Simulation summary

| Compound | Space group | Functional | Result |
|---|---|---|---|
| LaIn2 | Imma | r2SCAN+rVV10 | maximum on-site magnetic moment 0.16 μB; magnetization 0.05 T; magnitude of the spin polarization at the Fermi level 2 %; FM stabilisation energy against the most favourable competing order 16 meV per magnetic atom |
| EuZnAsF | P4/nmm | r²SCAN | maximum on-site magnetic moment 6.72 μB; magnetization 0.00 T; FM stabilisation energy against the most favourable competing order -1 meV per magnetic atom |
| HgFe12O13Cl12 | Pm | r2SCAN+U | maximum on-site magnetic moment 3.91 μB; magnetization 0.00 T; FM stabilisation energy against the most favourable competing order -107 meV per magnetic atom |
| MnCu5Be2 | P4/mmm | r²SCAN | maximum on-site magnetic moment 3.94 μB; magnetization 0.00 T; magnitude of the spin polarization at the Fermi level 0.0 %; FM stabilisation energy against the most favourable competing order -60 meV per magnetic atom |